Simulation summary

- clean Mo(110) surface, reaction Mo(PhEt)2 → C16H19Mo* + H* (by C-H scission; Mo(PhEt)2 = bis(ethylbenzene)molybdenum) at a full inhibitor layer of butanethiol (bound by BuSH → C4H9S* + ½ H2; 5.9 per nm²), less one molecule per cell,, 1.54 nm² surface unit cell, gas-phase pressure of 10 Pa: transition-state theory on r2SCAN+rVV10 (remark: not checked against measurements; a structure isn't fully relaxed; an unconfirmed saddle; assumes that the H is carried off; with estimated vibrations) log10 of the net rate per site in s⁻¹, ignoring competing reactions (150 °C) -13.1, log10 of the net rate per site in s⁻¹, ignoring competing reactions (250 °C) -11.0, log10 of the net rate per site in s⁻¹, ignoring competing reactions (350 °C) -9.6
- methylated amorphous SiO2 (a model of SiOCH), with 2.8 Si-CH3 and 1.4 OH per nm², reaction O-H* + Ru(tmm)(CO)3 → O-Ru(CO)3(tmm·H)* (Ru(tmm)(CO)3 = tricarbonyl(trimethylenemethane)ruthenium) at a full inhibitor layer of butyltrihydroxysilane (bound by Si(nBu)(OH)3 → SiC4H11O3* + H*; 2.8 per nm²), less one molecule per cell,, 1.45 nm² cell, gas at 10 Pa: transition-state theory on ωB97M-V//r2SCAN+rVV10 (remark: not checked against measurements; a higher saddle may lie on the way; a surface atom is drawn up, over an unknown barrier; an unconfirmed saddle; one patch of a glass that a learned potential made; the product can fall back, so it assumes a further step that takes 1 s; the slab may have a lower form; with estimated vibrations) log10 of the net rate per site in s⁻¹, ignoring competing reactions (150 °C) -14.3, log10 of the net rate per site in s⁻¹, ignoring competing reactions (250 °C) -11.9, log10 of the net rate per site in s⁻¹, ignoring competing reactions (350 °C) -11.8
- a-Al2O3 (7.2 OH/nm²), reaction HCOOH → O2CH* + H* (by O-H scission), 1.11 nm² surface unit cell, gas-phase pressure of 10 Pa: transition-state theory on r2SCAN+rVV10 (remark: this method missed its lab check on sticking probabilities; includes a surface proton's move; one patch of a glass that a learned potential made; the product can fall back, so it assumes a further step that takes 1 s; the slab has a lower form; with estimated vibrations) log10 of the net rate per site in s⁻¹, ignoring competing reactions (150 °C) 1.1, log10 of the net rate per site in s⁻¹, ignoring competing reactions (250 °C) -0.2, log10 of the net rate per site in s⁻¹, ignoring competing reactions (350 °C) -2.3, log10 of the net rate per site in s⁻¹, ignoring competing reactions (450 °C) -3.8
- hydroxylated m-ZrO2(-111) with 4.5 × 10¹⁴ bridging OH/cm², reaction O-H* + MoCp2H2 → O-MoH2(C5H5)* + CpH (MoCp2H2 = bis(cyclopentadienyl)dihydridomolybdenum), 1.33 nm² surface unit cell, gas-phase pressure of 10 Pa: transition-state theory on rev-vdW-DF2//r2SCAN+rVV10 (remark: this method missed its lab check on sticking probabilities; includes a rearrangement of the surface) log10 of the net rate per site in s⁻¹, ignoring competing reactions (150 °C) -8.7, log10 of the net rate per site in s⁻¹, ignoring competing reactions (250 °C) -7.2, log10 of the net rate per site in s⁻¹, ignoring competing reactions (350 °C) -6.1, log10 of the net rate per site in s⁻¹, ignoring competing reactions (450 °C) -5.4
- amorphous TiO2 with 4.1 OH per nm², reaction C2H3O2* + H2 → AcOH + H* at a full inhibitor layer of acetic acid (bound by AcOH + OH* → C2H3O2* + H2O; 4.1 per nm²), 1.46 nm² cell, gas at 10 Pa: transition-state theory on HSE06-D3(BJ)//r2SCAN+rVV10 (remark: r2SCAN+rVV10 missed its lab check on layers' densities and losses; a higher saddle may lie on the way; one patch of a glass that a learned potential made; the loss may only thin the layer) log10 of the net rate per site in s⁻¹, ignoring competing reactions (150 °C) -17.7, log10 of the net rate per site in s⁻¹, ignoring competing reactions (250 °C) -12.8, log10 of the net rate per site in s⁻¹, ignoring competing reactions (350 °C) -9.7, log10 of the net rate per site in s⁻¹, ignoring competing reactions (450 °C) -7.6
- clean W(110) surface, reaction [S]* + SiH2I2 → I* + [S]SiH2I* at a full inhibitor layer of butanethiol (bound by BuSH → C4H9* + S* + ½ H2; 2.7 per nm²), 1.48 nm² surface unit cell, gas-phase pressure of 10 Pa: transition-state theory on optB88-vdW//r2SCAN+rVV10 (remark: not checked against measurements; the product can fall back, so it assumes a further step that takes 1 s; with estimated vibrations) log10 of the net rate per site in s⁻¹, ignoring competing reactions (250 °C) -9.1, log10 of the net rate per site in s⁻¹, ignoring competing reactions (400 °C) -10.1, log10 of the net rate per site in s⁻¹, ignoring competing reactions (550 °C) -10.7
- a-HfO2 (6.7 OH/nm²), reaction [C6H5S]* + HfCp(NMe2)3 → NMe2* + [C6H5S]Hf(C5H5)(NMe2)2 (HfCp(NMe2)3 = (cyclopentadienyl)tris(dimethylamido)hafnium) at a full inhibitor layer of benzenethiol (bound by PhSH + OH* → C6H5S* + H2O; 4.2 per nm²), 1.19 nm² surface unit cell, gas-phase pressure of 10 Pa: transition-state theory on rev-vdW-DF2//r2SCAN+rVV10 (remark: not checked against measurements; a higher saddle may lie on the way; from a constrained structure, not a true saddle; one patch of a glass that a learned potential made; with estimated vibrations) log10 of the net rate per site in s⁻¹, ignoring competing reactions (150 °C) -42.3, log10 of the net rate per site in s⁻¹, ignoring competing reactions (250 °C) -35.6, log10 of the net rate per site in s⁻¹, ignoring competing reactions (350 °C) -31.0
- clean Cu(111) surface, reaction [C2F3O2]* + HfCp(NMe2)3 → NMe2* + [C2F3O2]Hf(C5H5)(NMe2)2* (HfCp(NMe2)3 = (cyclopentadienyl)tris(dimethylamido)hafnium) at a full inhibitor layer of CF3COOH (bound by CF3COOH → C2O2F3* + ½ H2; 6.1 per nm²), 1.48 nm² surface unit cell, gas-phase pressure of 10 Pa: transition-state theory on optB88-vdW//r2SCAN+rVV10 (remark: not checked against measurements; a surface atom is drawn up, over an unknown barrier; an unconfirmed saddle; its electronic state is in doubt; the adsorbed precursor is ionized, so this holds only at about one per cell; the product can fall back, so it assumes a further step that takes 1 s; with estimated vibrations) log10 of the net rate per site in s⁻¹, ignoring competing reactions (150 °C) -14.4, log10 of the net rate per site in s⁻¹, ignoring competing reactions (250 °C) -14.4, log10 of the net rate per site in s⁻¹, ignoring competing reactions (350 °C) -14.6
- bare Ru(0001), reaction Ru(EtCp)2 → C14H17Ru* + H* (by C-H scission; Ru(EtCp)2 = bis(ethylcyclopentadienyl)ruthenium) at a full inhibitor layer of acetic acid (bound by AcOH → C2H3O2* + ½ H2; 7.6 per nm²), less one molecule per cell,, 1.57 nm² cell, gas at 10 Pa: transition-state theory on r2SCAN+rVV10 (remark: not checked against measurements; assumes that the H is carried off; with estimated vibrations) log10 of the net rate per site in s⁻¹, ignoring competing reactions (150 °C) -3.9, log10 of the net rate per site in s⁻¹, ignoring competing reactions (250 °C) -3.5, log10 of the net rate per site in s⁻¹, ignoring competing reactions (350 °C) -3.1
- bare C54-TiSi2(001), reaction HfCl4 → HfCl3* + Cl* at a full inhibitor layer of aniline (bound by aniline → C6H6N* + H*; 4.5 per nm²), 1.57 nm² cell, gas at 10 Pa: transition-state theory on r2SCAN+rVV10 (remark: not checked against measurements; from a constrained structure, not a true saddle; the inhibitors move aside, over an unknown barrier; the product can fall back, so it assumes a further step that takes 1 s; the slab has a lower form; the top may be a constrained point on the way into the layer; with estimated vibrations) log10 of the net rate per site in s⁻¹, ignoring competing reactions (150 °C) -30.1, log10 of the net rate per site in s⁻¹, ignoring competing reactions (250 °C) -27.0, log10 of the net rate per site in s⁻¹, ignoring competing reactions (350 °C) -24.8
- clean Pt(111) surface, reaction MoCl5 → MoCl4* + Cl* at a full inhibitor layer of 3-hexyne (bound by hexyne → C6H9* + ½ H2; 3.0 per nm²), less one molecule per cell,, 1.67 nm² surface unit cell, gas-phase pressure of 10 Pa: transition-state theory on rev-vdW-DF2//r2SCAN+rVV10 (remark: not checked against measurements; an unconfirmed saddle; the product can fall back, so it assumes a further step that takes 1 s; with estimated vibrations) log10 of the net rate per site in s⁻¹, ignoring competing reactions (250 °C) -3.5, log10 of the net rate per site in s⁻¹, ignoring competing reactions (400 °C) -5.6, log10 of the net rate per site in s⁻¹, ignoring competing reactions (550 °C) -7.0
- amorphous Si3N4 with surface densities of 4.3 NH2 and 4.3 NH per nm², reaction [C2H3O2]* + RuCpEt(CO)2 → [C2H3O2]Ru(C5H5)Et(CO)* + CO (RuCpEt(CO)2 = dicarbonyl(cyclopentadienyl)(ethyl)ruthenium) at a full inhibitor layer of acetic acid (bound by AcOH + NH2* → C2H3O2* + NH3; 4.3 per nm²), less one molecule per cell,, 1.16 nm² surface unit cell, gas-phase pressure of 10 Pa: transition-state theory on optB88-vdW//r2SCAN+rVV10 (remark: not checked against measurements; an unconfirmed saddle; its edge-sharing tetrahedra may be unusually reactive; one patch of a glass that a learned potential made; the slab has a lower form; with estimated vibrations) log10 of the net rate per site in s⁻¹, ignoring competing reactions (150 °C) -21.5, log10 of the net rate per site in s⁻¹, ignoring competing reactions (250 °C) -17.9, log10 of the net rate per site in s⁻¹, ignoring competing reactions (350 °C) -15.5